BiCu2CsCl6 in R-3, uniaxially strained by -3% along [0001], zero transverse strain; r2SCAN meta-GGA (remark: without LO-TO splitting); highest zone-center phonon 276 cm-1